{"compound": "MoIr7", "space_group": "Fm-3m, cubic", "method": "HSE06", "remark": "without LO-TO splitting", "ω_max(Γ) [cm^-1]": 196}
{"compound": "InGa2Al2P5", "space_group": "Imm2, orthorhombic", "method": "GFN1-xTB (tight binding)", "lowest zone-center optical phonon frequency (negative if imaginary) [cm^-1]": 55.91}
{"compound": "Ti3RhPt2", "space_group": "P4/mmm, tetragonal", "method": "HISS+SOC", "calculated band gap [eV]": 0.00}
{"compound": "HfZrZn2", "space_group": "P4mm, tetragonal", "method": "optB88-vdW", "V/N [Å3/atom]": 18.5}
{"compound": "Hf2SnC MAX phase", "space_group": "P63/mmc", "method": "SOGGA", "formation enthalpy [eV/atom]": -0.89}
{"compound": "8H-SiC", "system": "at p = 2.5 GPa", "method": "GLLB-SC", "calculated Eg^dir [eV]": 4.105, "expt.": "SiC (3C, F-43m) at ambient pressure: smallest direct gap = 6.0 eV (298 K)"}
{"compound": "K3Na6As2P", "space_group": "Immm, orthorhombic", "method": "PBEsol", "lowest zone-center optical phonon frequency (negative if imaginary) [cm^-1]": 48.41}
{"compound": "MoPtS2Te2", "space_group": "P3m1", "method": "HSE06", "remark": "doubtful: it includes the strain energy of another functional's geometry", "formation enthalpy [eV/atom]": -0.40}
{"compound": "Zr3AgAu5Al3", "space_group": "Imm2", "method": "r2SCAN", "lowest zone-center optical phonon frequency (negative if imaginary) [cm^-1]": 23.81}
{"compound": "Zr4InGa", "space_group": "C2/m, monoclinic", "method": "PET-OMat-S (machine-learned potential)", "formation enthalpy [eV/atom]": -0.30}
{"compound": "InAl5Sb6", "space_group": "P3m1, trigonal", "method": "r2SCAN", "ρ [g/cm3]": 4.468, "mean nearest-neighbour distance [Å]": 2.690, "a [Å]": 4.396, "cell parameter along the c axis [Å]": 21.77, "first-shell ⟨d⟩ at the Sb site [Å]": 2.697}
{"compound": "Zr2TaNbGe2", "space_group": "P-4m2, tetragonal", "method": "HSE06", "formation enthalpy [eV/atom]": -0.79}